Formula	Symmetry	Functional	Result
In4MnAgS8	#160	DFT (r2SCAN)	magnetic moment 0.29 μB per atom
Ni2CrV3P6O24	#1	r2SCAN+U	enthalpy of formation -2.37 eV per atom